Calculations on cubic IrLaP (P2_13, No. 198) with r2SCAN yield a states at Fermi level with spin-orbit coupling of 0.41 per eV per atom and a cohesive energy with spin-orbit coupling of 5.89 eV/atom.
With r2SCAN, we obtain for rhombohedral ZrAm4O10 (R-3m, No. 166) a nearest neighbours (Zr–O) of 2.17 Å and a nearest neighbours (Am–O) of 2.31 Å.
Calculations on Sc4Ru5In (P4/mmm) with r2SCAN yield a formation energy of -0.45 eV per atom.
With r2SCAN, we obtain for cubic SnAgBa2 (Fm-3m, No. 225) a states at the Fermi level of 0.88 per eV per atom.
Calculations on hexagonal Ga3NiNb2 (P6_3/mmc, No. 194) with r2SCAN yield a volume of 14.5 Å³ per atom.
With r2SCAN+rVV10, we obtain for C10H18N2O6 (P21) a hole mass (along b) of 13 m_e.
Calculations on Ni2Zn3Si (Fd-3m) with r2SCAN yield an elastic constant (C11) of 254 GPa, an elastic constant (C12) of 102 GPa and an elastic constant (C44) of 67.1 GPa.
Calculations on Rb2PbNb2O7 (Imm2) with r2SCAN yield an electrons per atom (filled shells, Nb 4d) of 2.6, a band centre from the valence band top (filled shells, Nb 4d) of -3.56 eV, an electrons per atom (filled shells, O 2p) of 4.9 and a band centre from the valence band top (filled shells, O 2p) of -2.21 eV.
With r2SCAN, we obtain for tetragonal Pd2SrSi2 (P4/nmm, No. 129) a states at the Fermi level per eV per atom of its element (Sr 4d) of 0.44, a states at the Fermi level per eV per atom of its element (Pd 4d) of 0.25 and a states at the Fermi level per eV per atom of its element (Si 3p) of 0.50.
Calculations on C4H3AgN2O (P21/c) with r2SCAN+rVV10 yield a hole density of states mass of 2.2 m_e, an effective density of valence states at 300 K of 7.9e+19 per cm³ and a distance to the next valence band of 0.28 eV.
With r2SCAN+rVV10, we obtain for CH4FMgNa3O7P2 (P21/m) a field gradient Vzz (Mg) of -1.26 ×10²¹ V/m², a field gradient's asymmetry (Mg) of 0.83, a quadrupole coupling size (Mg) of 6.08 MHz, a highest NQR line (Mg) of 1.65 MHz, a field gradient Vzz (C) of -0.49 ×10²¹ V/m² and a field gradient's asymmetry (C) of 0.79.
With r2SCAN, we obtain for orthorhombic TiNiBaS3 (Cmcm, No. 63) a nearest neighbours (Ni–S) of 2.22 Å, a nearest neighbours (Ti–S) of 2.48 Å and a nearest neighbours (Ba–S) of 3.08 Å.
With r2SCAN+rVV10, we obtain for tetragonal CuAg2TeSe4 (I-4, No. 82) a unscreened plasma energy of free electrons of 1.89 eV, a least unscreened plasma energy over polarisations of 1.57 eV, a lowest plasmon of 14.51 eV, a sunlight absorbed by an opaque piece of 61 %, a daylight through a 10 nm film of 42 % and a width of hyperbolic range of 0.00 eV.
Calculations on monoclinic NiCu3Cl8 (C2/m, No. 12) with r2SCAN+U+rVV10 yield a field gradient Vzz (Ni) of 6.25 ×10²¹ V/m², a field gradient's asymmetry (Ni) of 0.07, a quadrupole coupling size (Ni) of 24.5 MHz and a highest NQR line (Ni) of 12.3 MHz.
Calculations on monoclinic TaInNiSe3 (P2_1/m, No. 11) with r2SCAN yield a reflectance (450 nm) of 42 %, a reflectance (550 nm) of 42 %, a reflectance (633 nm) of 38 % and a reflectance (650 nm) of 38 %.
Calculations on tetragonal Zr8La (I4/mmm, No. 139) with r2SCAN yield an interband ε2 (0.5 eV) of 96, an interband ε2 (0.75 eV) of 50, an interband ε2 (1 eV) of 46, an interband ε2 (1.25 eV) of 38, an interband ε2 (1.5 eV) of 29 and an interband ε2 (2 eV) of 21.
Calculations on orthorhombic MgCa2O3 (Immm, No. 71) with r2SCAN yield a nearest neighbours (Mg–O) of 2.19 Å and a nearest neighbours (Ca–O) of 2.29 Å.
Calculations on rhombohedral AlAu2Ca (R-3m, No. 166) with r2SCAN yield a resistivity times mean free path along worst axis of 25.2 ×10⁻¹⁶ Ω m².
Calculations on Rb2TlPuO6 (I4/mmm) with r2SCAN shifted to the HSE06 gap yield an onset of direct absorption at 1 per μm of 3.27 eV, a calculated onset above band gap of 0.41 eV, an onset of direct absorption at 10 per μm of 3.44 eV, a direct absorption at 589 nm of 0.00 per μm and an efficiency of an ideal solar cell 0.5 μm thick by direct absorption of 3.0 %.
Calculations on monoclinic Pu2LiK3Se6 (C2/m, No. 12) with HSE06 yield a calculated least direct gap of 1.35 eV.
With r2SCAN, we obtain for tetragonal Co2LaGeSi (I4mm, No. 107) an elastic constant (C11) of 215 GPa, an elastic constant (C12) of 51.3 GPa, an elastic constant (C13) of 77.0 GPa, an elastic constant (C33) of 137 GPa, an elastic constant (C44) of 87.3 GPa and an elastic constant (C66) of 75.6 GPa.
Calculations on V3GeN (Cmcm) with r2SCAN yield a calculated band gap of 0.00 eV.
Calculations on trigonal VRhTlCl6 (P312, No. 149) with HSE06 yield a sizes of the largest moments within atomic spheres (V) of 2.46 μB.
Calculations on monoclinic C23H19N3S2 (C2, No. 5) with r2SCAN+rVV10 shifted to the HSE06 gap yield a refractive index at 589 nm (at 48° from c) of 1.80, a refractive index at 589 nm (along b) of 1.88 and a refractive index at 589 nm (at 36° from a) of 2.07.
Calculations on ThSi2 (P6/mmm) with r2SCAN yield a colour CIELAB (L*) of 84, a colour CIELAB (a*) of 1, a colour CIELAB (b*) of 2 and a colour CIELAB (C*) of 2.
Calculations on triclinic C14H18Br2HgN2 (P-1, No. 2) with r2SCAN+rVV10 yield a mean Bader charge (N) of -1.33 e, a mean Bader charge (H) of 0.05 e, a mean Bader charge (Hg) of 0.76 e, a mean Bader charge (C) of 0.14 e and a mean Bader charge (Br) of -0.47 e.
Calculations on hexagonal Cu3Sc2Si (P6_3/mmc, No. 194) with r2SCAN yield a field gradient Vzz (Sc) of -1.50 ×10²¹ V/m², a field gradient's asymmetry (Sc) of 0.00, a quadrupole coupling size (Sc) of 7.99 MHz, a highest NQR line (Sc) of 1.71 MHz, a field gradient Vzz (Cu) of 2.70 ×10²¹ V/m² and a field gradient's asymmetry (Cu) of 0.24.
Calculations on tetragonal SnZn4Sr2Ge3 (P-4m2, No. 115) with r2SCAN yield a mean interband ε2 from 800 to 2500 nm of 17.
Calculations on orthorhombic Cu3Ni (Pmmn, No. 59) with r2SCAN yield a volume of 11.2 Å³ per atom.
Calculations on orthorhombic In3AgPt2Y2La (Amm2, No. 38) with r2SCAN yield an elastic constant (C44) of 41.5 GPa, an elastic constant (C55) of 56.8 GPa and an elastic constant (C66) of 46.1 GPa.
With r2SCAN, we obtain for CrNi5P (P4/mmm) a bulk modulus of 199 GPa.
With r2SCAN, we obtain for tetragonal SnGa3Ir4Ca2 (P-4m2, No. 115) a plasma frequency of 4.15 eV, a rms Fermi velocity of 5.67 ×10⁵ m/s, a resistivity times mean free path of 16.6 ×10⁻¹⁶ Ω m², a lowest plasma frequency of 2.90 eV, a highest plasma frequency of 4.65 eV and a resistivity times mean free path along best axis of 13.2 ×10⁻¹⁶ Ω m².